DFT results

Crystal; System; Method; Remark; Anharmonic wavenumber (Morse estimate) [cm-1]
α-cristobalite SiO₂(101) surface with 4.9 single silanol groups per nm²; "band of the O-H stretch of hydrogen-bonded OH bonded to Ge (mixed with the O-H stretch of hydrogen-bonded OH bonded to Si; the lower in wavenumber of 2 such; one mode per cell) at the reacting site before the step Ge-O-H* + Hf(NMe2)4 → Ge-O-Hf(NMe2)3* + HNMe2 (earlier: GeCl4 binds at O-H and loses Cl as HCl, then H2O replaces the grafted group's Cl with OH, releasing HCl (three times)), computational cell 1.6 nm² in area"; r2SCAN+rVV10; "such values missed their lab check in r2SCAN+rVV10; rough for a hydrogen-bonded group"; 3119